Q: What does HSE06-D3(BJ)//r²SCAN+rVV10 give for the reaction SiH4(g) + Cl* → SiH3* + HCl(g) (exchange with a surface group; the two bonds swap partners) at a surface Ge atom on Cl-covered Ge(110) (in-plane supercell area 1.36 nm²) (remark: not checked against measurements; includes the strain of a crowded layer)?
A: The activation barrier from the adsorbed state is 2.57 eV, the transition state energy with respect to the isolated reactants is 2.40 eV and the energetic span of the reaction path, desorption included (largest rise from any state to a later one) is 2.57 eV.